Simulation summary

Q: What does binary-encounter-Bethe (BEB) theory on Hartree-Fock orbitals with an ωB97M-V threshold give for gaseous Ru(O2CH)3 (name: tris(formato)ruthenium) (remark: not checked against measurements; its ionization threshold is unsure; Hartree-Fock's electronic state may differ from DFT's)?
A: The total electron-impact ionization cross section at 70 eV is 16.3 Å², the total electron-impact ionization cross section at 100 eV is 17.0 Å², the total electron-impact ionization cross section at 200 eV is 14.9 Å², the total electron-impact ionization cross section at 500 eV is 9.47 Å² and the total electron-impact ionization cross section at 1000 eV is 5.93 Å².

Task: estimate the HSE06 on r2SCAN geometries result for an O atom (neighbours Ga at 1.87 Å (which has 4 O), Zn at 1.93 Å (4 O), Zn at 1.95 Å (4 O), In at 2.41 Å (5 O); 2.82 Å from the defect) at an O vacancy (charge +1; the missing O was bonded to 2 In, 1 Ga and 1 Zn; nearest metals In at 1.9 Å, Zn at 2.2 Å, In at 2.4 Å, Ga at 2.6 Å and Ga at 3.7 Å) in amorphous mixed oxide of indium, gallium and zinc in the atomic proportions 2:3:1 (remark: a learned potential made the glass; it may ionize in a larger cell; this form is never the stable one in HSE06).
Answer: s-orbital spin population in the atom's PAW sphere 0.013 electrons and p spin population ρp inside the atom's PAW sphere 0.052 electrons

Q: What does harmonic transition-state theory on rev-vdW-DF2 give for the reaction PF2* → PF* + F* on Ni/Si-terminated NiSi(111) (remark: this method missed its lab check on barriers; the surface itself rearranges)?
A: The log10(k1/s⁻¹), forward step, T = 200 °C is 8.1, the log10(k1/s⁻¹), forward step, T = 300 °C is 8.8, the log10(k1/s⁻¹), forward step, T = 400 °C is 9.4 and the base-10 logarithm of the per-site reverse rate constant in s⁻¹ at 300 °C and unit coverages is -4.1.

Task: estimate the ωB97M-V//ωB97X-D3(BJ) result for gaseous Si(NSi2H6) (name: (disilylamido)silicon).
Answer: lowest-energy spin multiplicity 2

Task: estimate the rev-vdW-DF2 result for Cu on W's site in free-standing monolayer 2H-WSe2 (remark: not checked against measurements).
Answer: neutral formation energy relative to fcc Cu and bcc W 4.51 eV

Task: estimate the rev-vdW-DF2 result for the Al(C₂H₅)₂(acac) fragment on mixed-terminated (Al/Co) CoAl(110) (acac: acetylacetonate) (remark: this method missed its lab check; the program warned about an electronic state).
Answer: adsorption energy E_ads (negative = bound) -1.91 eV and formation energy relative to Al(s), CH₄(g), H₂O(g) and H₂(g) 4.32 eV

Q: What does HSE06 on r2SCAN geometries give for a Zn atom (bonded to 5 O; 3.73 Å from the defect) at an O vacancy holding one H (charge +1; as H on metal; the missing O was bonded to 4 Zn; nearest metals Zn at 1.9 Å, Zn at 2.1 Å, Zn at 2.4 Å, Zn at 2.8 Å and Zn at 2.9 Å) in amorphous In-Ga-Zn oxide (In:Ga:Zn = 1:1:4) (remark: such values missed their lab check; a learned potential made the glass)?
A: The ⁶⁷Zn NMR quadrupolar coupling parameter C_Q is -14.5 MHz.

Q: What does r2SCAN give for an O atom (bonded to 3 In and 1 Ga; 2.89 Å from the defect) at interstitial H (charge +1; as a hydroxyl; nearest metals In at 2.6 Å, In at 2.7 Å, In at 2.8 Å, Ga at 3.0 Å and In at 3.2 Å) in amorphous mixed oxide of indium, gallium and zinc in the atomic proportions 10:1:1 (remark: not checked against measurements; a learned potential made the glass; without the cell's charged background, about 0.2 eV higher per unit of positive charge; with the core hole its sign may differ)?
A: The initial-state ΔBE(O 1s) vs. the O mean in the defect-free film is 0.56 eV and the defect-induced initial-state shift in the O 1s binding energy of the same atom is 0.14 eV.

Task: estimate the r2SCAN result for Al₆Re (Cmcm, orthorhombic) (r2SCAN-optimized geometry with lattice parameters b < a < c).
Answer: product of bulk resistivity and electron mean free path for current along a, with constant mean free path 50.3 ×10⁻¹⁶ Ω m², ρ₀λ product along b (constant mean free path approximation) 25.8 ×10⁻¹⁶ Ω m², (ρ₀λ)_c, constant mean free path 21.8 ×10⁻¹⁶ Ω m² and product of bulk resistivity and electron mean free path ρ0λ (constant λ, conductivity averaged over directions) 28.7 ×10⁻¹⁶ Ω m²

Q: What does ωB97M-V/C-PCM//B3LYP-D4 give for aqueous-phase scission of the germanium–oxygen bond in GeCl(OH)₂-OGeH₃ (a molecular model for GeO₂) by HF (explicit solvation by 3 further H2O, 1 mol dm⁻³ etchant, by an associative mechanism) (remark: this method missed its lab check; the change with temperature is unreliable)?
A: The lg(k/s⁻¹) per bond from Eyring theory at 80 °C and c(etchant) = 1 mol/L is 6.1.

Task: estimate the PBEsol result for Pca2₁ HfO₂ with 6.25% Mg on cation sites, compensated by vacancies on 3.12% of O sites (zero stress, single Hf₃₀Mg₂O₆₂ SQS, homogeneous polarization switching via the tetragonal phase) (remark: the same calculation in r2SCAN+rVV10 missed its lab check; the tetragonal structure is distorted; real films switch at far lower fields).
Answer: forward intrinsic coercive field (maximum-slope estimate from the switching path) 13.8 MV/cm and intrinsic coercive field from the maximum slope of the switching path, backward 12.0 MV/cm

Task: estimate the PBEsol ΔSCF on r2SCAN geometries result for an O atom (bonded to 3 Hf at 2.03 to 2.15 Å; 4.4 Å into the monoclinic HfO2(010) from the electrode's outer plane) in a stack of monoclinic HfO2(010) between W(110) electrodes (remark: atoms' shifts narrowly missed their lab check; one small model of the interface; the shift's zero is unsure by a few tenths of an eV).
Answer: O 1s binding energy shift relative to the average in monoclinic HfO₂(010) at 3 to 5.5 Å from the metal 0.01 eV, initial-state term of the O 1s XPS chemical shift, measured from the mean peak position in monoclinic HfO₂(010) at a distance of 3 to 5.5 Å from the metal 0.01 eV and final-state (screening) contribution to the O 1s binding energy shift with respect to the average in monoclinic HfO₂(010) at 3–5.5 Å from the metal 0.00 eV